Computed values

NiV8 (space group I4/mmm) by MEAM (force field) (remark: without LO-TO splitting) => highest-frequency Γ mode without LO–TO splitting 285 cm^-1
Co2Ge2NiPd (space group P3m1), (11-20) surface plane, 6.0 Å slab by HSE06 (remark: doubtful: it includes the strain energy of another functional's geometry) => E_surf 1.04 J/m2